compound  symmetry  system  method  remark  IP [eV]
antimony triselenide (Sb$_2$Se$_3$)  -  V$_{Se}^{0}$ (site 2 of 3) in a sheet, periodic cell with 30 atoms  WC  -  5.01
trigonal SnSi$_2$Ge$_3$  P3m1  (11$\bar{2}$0) surface plane, H-terminated 6.1 Å slab  PBEsol  -  4.68
trigonal K$_2$Pb$_2$Si$_2$O$_7$  P$\bar{3}$  (10$\bar{1}$0) surface plane, film thickness 14.9 Å  PBE  -  4.70
cubic CaMgGe  F$\bar{4}$3m  (110) surface plane, film thickness 14.4 Å  WC  -  3.21
orthorhombic ordered Sr$_2$Mg$_{0.5}$Zn$_{0.5}$N$_2$  Cmmm  (100) surface plane, film thickness 8.1 Å  LDA  -  2.77
tetragonal MgHfN$_2$  I$\bar{4}$2d  (110) surface plane, film thickness 6.9 Å  HSE06@PBE  -  4.59
tin(IV) sulfide (SnS$_2$)  -  S$_{Sn}^{0}$ in a sheet, periodic cell with 36 atoms  PBEsol  -  6.70
monoclinic ordered In$_{0.5}$Ga$_{0.5}$S$_{0.5}$Se$_{0.5}$  Cm  nanosheet, 2L  vdW-DF2  doubtful  5.92